Formula & Space group & System & Method & Result \\
\hline
NbMg$_{4}$PN$_{6}$ & Cm & on the lattice of Mg4AsPN6 & DFT (r2SCAN) & ε$_{s}$ 9.4 \\
Zr$_{3}$SSe$_{5}$ & P3m1 & +1% biaxial strain in the (0001) plane & r2SCAN+D3(BJ) & lowest optical-branch frequency at the BZ center (negative for an imaginary mode) 20.99 cm⁻¹ \\
ZnCd$_{3}$Se$_{4}$ & R3m & at 4 GPa & HSEsol & theoretical band-gap energy 1.64 eV \\
Bi$_{2}$La$_{3}$Se & Immm & - & PET-OMAD-S (machine-learned potential) & volume per atom 32.8 Å³/atom \\